First-principles data

crystal  symmetry  method  result
NbVMo14  Cmmm  DFT (r2SCAN)  states at the Fermi level per eV per atom of its element (Nb 4d) 0.30; states at the Fermi level per eV per atom of its element (V 3d) 0.57; states at the Fermi level per eV per atom of its element (Mo 4d) 0.42
Zr2V3Mo  R-3m  DFT (r2SCAN)  states at the Fermi level per eV per atom of its element (Zr 4d) 0.99; states at the Fermi level per eV per atom of its element (V 3d) 1.28; states at the Fermi level per eV per atom of its element (Mo 4d) 0.33
Ce4ThO9  I-4  r2SCAN+U  states at the Fermi level per eV per atom of its element (Ce 5d) 0.049; states at the Fermi level per eV per atom of its element (Ce 4f) 4.46; states at the Fermi level per eV per atom of its element (Th 6d) 0.023; states at the Fermi level per eV per atom of its element (Th 5f) 0.028; states at the Fermi level per eV per atom of its element (O 2p) 0.041
SrMg2PtSi  I4mm  DFT (r2SCAN)  states at the Fermi level per eV per atom of its element (Sr 4d) 0.40; states at the Fermi level per eV per atom of its element (Pt 5d) 0.19; states at the Fermi level per eV per atom of its element (Si 3p) 0.59